When an originally bare a-Al2O3 slab with 7.2 S atoms/nm² substituted on O sites (cell area 1.11 nm²) is calculated with r2SCAN+rVV10 (remark: a rebuilt layer, which a real surface needn't reach; one patch of a glass that a learned potential made), the mean Bader charge before the modification, lifted surface Al bonded to 2 S of the added atoms is 2.57 e, the Bader charge after modification (mean), lifted surface Al bonded to 2 added S is 2.47 e, the mean bond length before surface treatment for the retained back bonds to oxygen of a lifted surface aluminum atom binding 2 added S is 1.795 angstrom and the Al–O bond length following modification, averaged over the intact back bonds of raised surface Al bonded to 2 added S is 1.820 angstrom. We ran r2SCAN molecular dynamics on one impact of a neutral 50 eV Ar atom on non-crystalline SiO2 with F, in reconstructed form (polar angle 30° from the surface normal, flight line 1.24 Å from O 2.6 Å down from the top and 1.90 Å from Si 4.0 Å down from the top, slab temperature 0 K, depth = distance below the highest host atom, negative if above) (remark: one trajectory, not a mean; a learned potential made the glass) and found that its ΔPE at 26.2 fs is 5.22 eV, its ΔPE at 29.8 fs is 7.81 eV, its ΔPE at 45 fs is 6.13 eV, its ΔPE at 65.4 fs is 14.12 eV, its ΔPE at 94.7 fs is 13.17 eV and its ΔPE at 117.7 fs is 12.05 eV. When an O atom (bonded to 1 In and 2 Ga; 2.57 Å from the defect) at an O vacancy holding one H (charge -1; as H on metal; the missing O was bonded to 3 Ga; nearest metals Ga at 2.0 Å, Ga at 2.0 Å, Ga at 2.6 Å, In at 3.2 Å and Ga at 3.3 Å) in amorphous In-Ga mixed oxide with a molar In-to-Ga ratio of 1:2 is calculated with LAK on r2SCAN geometries (remark: such values missed their lab check; a learned potential made the glass; metals trap two of the electrons, and in HSE06 such forms are almost never as stable as charge +1), the ¹⁷O quadrupole coupling constant (C_Q) is 5.09 MHz. We ran HSE06 hybrid DFT on C on Si's site next to a vacancy of Si in 3C-SiC (space group F-43m) (3C polytype, charge -1, spin 3/2, about Cs symmetry, nucleus: Si with 4 C at 1.87 to 1.91 Å, 1.89 Å from the atom with the most spin, mean of 2 alike) (remark: the isotropic part lacks core polarization) and found that its ²⁹Si principal hyperfine coupling constant (smallest in magnitude) is 11.0 MHz, its median-magnitude eigenvalue of A(²⁹Si) is 11.3 MHz and its ²⁹Si HF tensor principal value A_ii (largest in magnitude) is 12.0 MHz. We ran HSE06 hybrid DFT on H_i point defect near the interface of a-La2O3 on a-HfO2 (d = 0.7 Å from interface 1 into a-La2O3, bonding: 1 O (q = +1), 1 Hf + 2 La (q = -1)) (remark: one site in one model) and found that its total spin magnetization in charge state -1 is 0.00 μB, its H–Hf bond length, the shortest bond of the H atom, in charge state -1 is 2.037 angstrom and its IAO charge on the hydrogen atom (q = -1) is -0.27 e. We ran r2SCAN+rVV10 on the etch step (*Ge)2(*GeH)Ge• + C2F6(g) → (*Ge)2(*GeH)GeF + CF3(CF2)(g) (the dangling bond taking F from C2F6) on H-terminated Ge(100)-(2×1) (one H per dimer atom) (in-plane cell area of 1.28 nm²) and found that its newly formed Ge–F bond distance in the product state is 1.77 angstrom. We ran r2SCAN+rVV10 on one He atom in silicon-rich amorphous SiN:H network in which H makes up 13% of the atoms (Si52N56H16 cell) (at one cell's bottleneck, in a ring of 4 Si and 4 N atoms, centred 1.87 Å from the nearest atom of the undisturbed glass, closest contact He to N 2.01 Å, at the transition state) (remark: the glass is a bond-switching model) and found that its highest harmonic eigenfrequency of the guest with the glass immobilised is 940 cm^-1 and its 2nd highest harmonic frequency of the guest (host atoms fixed) is 750 cm^-1. When a Zn atom (bonded to 5 O at 1.94 to 2.15 Å) in amorphous In-Zn mixed oxide with a molar In-to-Zn ratio of 1:2 (pristine structure from quench run 7) is calculated with r2SCAN meta-GGA (remark: such values missed their lab check; a learned potential made the glass), the C_Q(⁶⁷Zn) is -8.7 MHz and the η (EFG) is 0.71. We ran DFT (PBEsol) on scandium-vacancy-assisted migration of scandium-site gallium in C-type Sc2O3 (path: the lowest for long-range travel, charge -3) (remark: a rival form or path lies close; not checked against measurements) and found that its ΔV_m (> 0 if the migration barrier rises under compression) is -2.1 Å^3, its biaxial strain sensitivity of the activation energy for migration, (001) plane, tension positive, signed minimum over orientations is -26 meV/%, its maximum ∂E_m/∂ε_biax over orientations, (001) plane, tensile strain positive is 128 meV/%, its lower limit over orientations of the slope of hopping barrier versus tensile strain, uniaxial loading along [110] is -51 meV/% and its maximum strain derivative of the migration barrier over orientations, uniaxial stress along [110] (tensile strain positive) is 92 meV/%. We ran optB88-vdW//rev-vdW-DF2 on atomic C adsorbed on Si-terminated tetragonal WSi2(112) precovered with 4.8 Cl per nm² (1.24 nm² cell) (remark: the same calculation in rev-vdW-DF2 missed its lab check on clean surfaces; the surface itself rearranges) and found that its change in adsorption energy relative to the clean surface (positive = weaker binding) is 0.12 eV. We ran PW6B95-D3(BJ)//ωB97X-D3(BJ) on the gas-phase abstraction MoH2(EtCp)2 + OH → MoH2(cyclo[C(CH2CH2)CHCHCHCH])(EtCp) + H2O (remark: the same calculation in ωB97M-V missed its lab check on activation energies) and found that its Δ‡H at 298 K (doublet PES, referenced to separated reactants) is -5.0 kJ mol⁻¹. We ran harmonic transition-state theory on RPBE//rev-vdW-DF2 on the reaction CHCHCCHC* → CHCHCCC* + H* on Al/Cu-terminated η2-CuAl(001) (axes b < c < a) and found that its log10 of the forward rate constant in s⁻¹ at 200 °C is -1.7, its log10 of the forward rate constant in s⁻¹ at 300 °C is 1.0, its log10 of the forward rate constant in s⁻¹ at 400 °C is 2.9 and its log10(k_rev/s⁻¹) at 300 °C, per site at unit coverages is 2.5. We ran r2SCAN meta-GGA on Zn at the Σ = 19 (331)[1-10] symmetric tilt boundary in face-centered cubic Cu (solute coverage of 0.9 nm⁻²) (remark: this method missed its lab check) and found that its segregation energy at the most stable site, relative to the most stable site in bulk Cu (negative = bound) is -0.08 eV. We ran r2SCAN meta-GGA on a Ga atom (bonded to 4 O; 3.45 Å from the defect) at an O vacancy with one H 2.1 Å away (charge -1; as H on metal; the missing O was bonded to 2 In and 1 Ga; the metals nearest to the vacant site are Ga at 1.5 Å, In at 1.7 Å, In at 2.3 Å, Ga at 3.8 Å and In at 3.9 Å) in amorphous oxide with a metal composition of In:Ga:Zn = 2:1:1 (remark: such values missed their lab check; a learned potential made the glass; metals trap two of the electrons, and in HSE06 such forms are almost never as stable as charge +1) and found that its ⁷¹Ga quadrupole coupling constant (C_Q) is 19.9 MHz and its η (EFG) is 0.88. We ran HSE06 hybrid DFT on a dangling bond of O3≡Si• type near the SiO2/Si0.75Ge0.25(110) interface (Si0.75Ge0.25 strained to Si) (4.3 Å into the amorphous SiO2 from interface 2, total charge 0, reaction: Si-H + NH3 → Si-NH2 + H2) (remark: one path at one site in one model; an end point may not be fully relaxed; may include a change elsewhere in the stack; more than one step, with one saddle converged; the path dips below its start; the reactants have a lower arrangement; not checked against measurements) and found that its forward energy barrier is 0.97 eV. We ran HSE06 hybrid DFT on a strontium-on-hafnium substitution (Sr_Hf) in ordered Hf0.5Zr0.5O2 (space group Pc) (total magnetic moment 1 μB for q = -1 and 0 μB for q = -2) (remark: one charge is never the lowest (negative U)) and found that its (-/2-) charge transition level above the VBM is 1.02 eV and its (-/2-) charge transition level below the CBM is 4.59 eV. When Zn-substituted AlSb (F-43m, Al-site dopant fraction 6.25%, dopant concentration 1.1×10²¹ cm⁻³) (without spin-orbit coupling, r2SCAN+rVV10 cell size and shape kept as before doping, periodically spaced neutral dopants) is calculated with HSE06 on r2SCAN geometries (remark: not checked against measurements), the doped-to-undoped band velocity ratio at the Fermi surface, corrected for supercell band folding is 1.02, the Bloch character of the unfolded band at the Fermi energy is 86 %, the zinc admixture in the band at the Fermi energy is 2.9 % and the host band weight on the substitution site before doping (at the Fermi surface) is 0.9 %. We ran r2SCAN meta-GGA on interstitial Si near the interface of HfO2/SiO2 on Si(001) (1.7 Å into the amorphous SiO2 from interface 2, the first interface of SiO2 with HfO2, bonded to 2 O at charge +2, bonded to 3 O + 1 Si at charge 0) (remark: one site in one model; includes a wider rearrangement of the stack; the defect moves or rebonds away from this site; not converged with the cell's size; the same calculation in HSE06 missed its lab check) and found that its effective Hubbard correlation energy U of the defect at charge +1 is 0.33 eV. When the Cu_Ru + N_i defect complex in Ru (space group P6_3/mmc) (cell with 96 lattice sites, defect–defect distance 3.32 Å, 3 bridging host atoms, N 6-fold coordinated to Ru) is calculated with RPBE on rescaled r2SCAN geometries (remark: not checked against measurements), the E_bind (> 0 attractive, < 0 repulsive) is 0.180 eV. We ran rev-vdW-DF2 on Rh(cyclo[C(CHCH3)CHCHCHCH])(cod) adsorbed on Rh(211) (cod: 1,5-cyclooctadiene) (remark: a bond is so stretched that an adsorbate may be little more than its pieces; an adsorbate's ring lies on the surface, and has nearly left its metal; some starts fell apart, so it may be short-lived) and found that its Bader charge on the adsorbate (net) is -0.37 e, its work function change upon adsorption at one adsorbate per 1.78 nm² is -1.06 eV and its highest harmonic vibrational frequency of the adsorbate is 3107 cm^-1. We ran r2SCAN meta-GGA on polar orthorhombic (Pca21) ZrO2 with Pr on 6.25% of the cation sites and compensating vacancies on 1.56% of the O sites (stress-free, one quasi-random Zr30Pr2O63 cell, lowest unconstrained path found for polarization reversal in 32 formula units) (remark: not checked against measurements) and found that its polarization switching barrier is 28.1 meV per formula unit. When CH3CH(CH3)CH3_ads → CH3CH(CH2)CH3_ads + H_ads on aluminum-terminated NiAl(100) is calculated with r2SCAN+rVV10//rev-vdW-DF2 (remark: not checked against measurements), the ΔE_rxn (species adsorbed separately) is -0.62 eV. When MoOF4(ads) on C2H5-precovered Mo(110) with a C2H5 areal density of 3.6 × 10^14 cm⁻² (A = 1.12 nm²) is calculated with RPBE//rev-vdW-DF2 (remark: the same calculation in rev-vdW-DF2 missed its lab check on clean surfaces; the layer rearranges into a higher form than its reference, and a lower one may exist; it may split as it lands), the E_ad (negative = bound) is -1.41 eV and the change in adsorption energy relative to the clean surface (positive = weaker binding) is 0.60 eV. When a Si dangling bond (backed by two O and one Si) with added CH3 near the interface of SiO2 on Si(001) (model 2) (a-SiO2 side of interface 1, d = 0.9 Å) is calculated with HISS (remark: one site in one model; a nearby site is lower; a lower state of another sort isn't counted; the site was built around H, so may be tight; a lower structure may be missing; its depth differs with its charge; not checked against measurements), the energy released on binding a free CH3 radical (positive if bound), charge 0 throughout is 3.47 eV.